Calculated properties

Formula; Case; Functional; Length of the shortest adsorbate-to-surface O-Ga bond [Å]; Largest change in C-O bond length on adsorption [Å]; Largest change in O-H bond length on adsorption [Å]; Largest change in C-H bond length on adsorption [Å]
MeOH adsorbed on bare GaSb(110); coverage 0.63 per nm², intact; r²SCAN+rVV10; 2.12; 0.022; 0.016; -0.006